Q: What does PBEsol ΔSCF on r2SCAN+rVV10 geometries give for an N atom (in Cl2H3HfN2; bonded to 2 H, N and Hf) of the adsorbed product of the step N-HfCl3* + N2H4 → N-HfCl2(NHNH2)* + HCl (earlier: HfCl4 binds at N-H and loses Cl as HCl) on β-Si3N4(0001) (6.0 NH2/nm², 6.0 NH/nm²) (adsorbed at a surface density of 0.67 × 10¹⁴ per cm²) (remark: not checked against measurements; the product may have lower forms)?
A: The core-level N 1s binding-energy shift (relative to N bonded to 2 H and N in gaseous N2H4) is -1.76 eV.